Calculated properties

* C₂₀H₂₂N₂NiO₁₀S₂ [P1̄]: r²SCAN+rVV10 quadrupole coupling size (Ni) 27.3 MHz, highest NQR line (Ni) 14.3 MHz, field gradient Vzz (S) -1.44 ×10²¹ V/m², field gradient's asymmetry (S) 0.74, quadrupole coupling size (S) 2.41 MHz, highest NQR line (S) 1.31 MHz
* C5H4AgF3N2O3S [C2/c]: r²SCAN+rVV10 calculated band gap 1.85 eV